Compound & Space group & Case & Functional & κ$_L$,a [W m⁻¹ K⁻¹] & Lattice thermal conductivity along the b axis [W m⁻¹ K⁻¹] & Lattice thermal conductivity κ$_l$ in the c direction [W m⁻¹ K⁻¹] \\
\hline
CrSn(PO$_4$)$_2$ & P2$_1$/m & temperature: 300 K & r²SCAN+U & 4.5 & 4.6 & 4.3 \\